Simulation summary

trigonal Al₂CS in P3m1, #156, Ga incorporated on the Al sublattice (Ga_Al) (4-fold site), 1 in 18 by PBEsol (remark: doubtful) => mean distance from the doped site to its nearest neighbour 1.957 Å
orthorhombic Rb₂K₂OBr₂ in Imm2, #44, Ba incorporated on the K sublattice (Ba_K) (6-fold site), 10% Ba by PBE (remark: doubtful) => mean distance from the doped site to its nearest neighbour 2.329 Å